First-principles data

PbReO4Cl in P3m1, trigonal by DFT (r2SCAN) => net magnetization 0.00 μB/atom
Heusler Pd2TiAl in Fm-3m, cubic by DFT (r2SCAN) => net magnetization 0.00 μB/atom
magnesium beryllium chloride (MgBe2Cl6) in C2, monoclinic by r2SCAN+rVV10 => net magnetization 0.00 μB/atom
NaNb3Au2 intermetallic in P4/mmm, tetragonal by DFT (r2SCAN) => net magnetization 0.00 μB/atom